Computed values

orthorhombic Cu8SiS6 | r2SCAN | incompressibility 80 GPa
In2RhSc3 (space group Cmmm) | r2SCAN | ⟨V_Bader⟩(Sc) 12.1 Å^3 | ⟨V_Bader⟩(Rh) 28.4 Å^3 | ⟨V_Bader⟩(In) 29.0 Å^3
RbNaMnBr4 (space group P21/m) | r2SCAN+U+rVV10 shifted to the HSE06 gap | direct-transition absorption onset at α = 1 × 10⁴ cm⁻¹ 4.86 eV | calculated E_onset − Eg 0.24 eV | direct-transition absorption onset at α = 10 × 10⁴ cm⁻¹ 5.59 eV | direct contribution to the absorption coefficient at 589 nm 0.00 per μm | ideal PCE at 0.5 μm absorber thickness (direct transitions only) 0.0 %
GaInMg (space group P-62m) | r2SCAN | volume per atom 21.4 Å³/atom
Y8Sn3GeTe4 (space group R-3m) | r2SCAN+rVV10 | tellurium 5p occupation number per atom 4.6 | tellurium 5p band centre (filled states only, Fermi level at zero) -3.63 eV
Ni3Tb2Si5 (space group Ibam) | r2SCAN | R(450 nm) 48 % | R(550 nm) 48 % | R(633 nm) 49 % | R(650 nm) 49 %
Co8MoZr3 (space group R3m) | r2SCAN | mass per unit volume 8.54 g/cm^3
MnFr2S2 (space group Ibam) | r2SCAN+rVV10 | conduction-band density-of-states effective mass 0.29 m0 | Nc at 300 K 4e+18 cm^-3 | E(next same-spin CB) − E(lowest CB) 0.34 eV | hole effective mass mh* 7.3 m0 | hole DOS effective mass 12 m0 | 300 K effective density of valence-band states NV 1e+21 cm^-3
AlW5V6 (space group Cmmm) | r2SCAN | imaginary part of the interband dielectric function at 3 eV 22 | imaginary part of the interband dielectric function at 5 eV 17
Ga23O27N5 (space group P1) | r2SCAN | effective electron mass at 7° to the [110] direction 0.25 m0 | effective electron mass at 7° to the [1−10] direction 0.26 m0 | me* at 5° from the ab-plane normal 0.28 m0
Ga9Ni4Mg11 (space group Cmmm) | r2SCAN | plasma frequency ωp 5.78 eV | rms Fermi velocity ⟨v_F²⟩^(1/2) 7.73 ×10⁵ m/s | figure of merit ρ0λ 12.1 ×10⁻¹⁶ Ω m² | lowest plasma frequency ωp 5.12 eV | highest plasma frequency ωp in any direction 6.83 eV | ρλ product along the best axis 9.37 ×10⁻¹⁶ Ω m²
Ru2VTa3 (space group P4/mmm) | r2SCAN | R(450 nm) 54 % | R(550 nm) 56 % | R(633 nm) 57 % | R(650 nm) 57 %
Y2Ni2Si3 (space group Cmcm) | r2SCAN | maximum ρλ over the transport axes 38.5 ×10⁻¹⁶ Ω m²
Al3Ir2NiHf3 (space group P-62m) | r2SCAN | Hf 5d partial density of states at the Fermi level per eV per Hf atom 0.37 | Ni 3d partial density of states at the Fermi level per eV per Ni atom 0.22 | Ir 5d partial density of states at the Fermi level per eV per Ir atom 0.26 | Al 3p partial density of states at the Fermi level per eV per Al atom 0.23
Cu4YP3 (space group P4/nmm) | r2SCAN | bare intraband plasma frequency ħω_p 3.04 eV | lowest principal unscreened plasma frequency 2.67 eV | first (lowest) plasmon energy 17.99 eV | solar energy absorption of an opaque layer 52 % | light transmittance τv of a 10 nm layer 22 % | width of the energy range where the principal components of Re ε differ in sign 0.00 eV
BiFeAs2O8 (space group I-4m2) | r2SCAN+U | ΔE_hull 133 meV atom⁻¹ | mass per unit volume 5.93 g/cm^3 | E_form (SOC) -1.353 eV/atom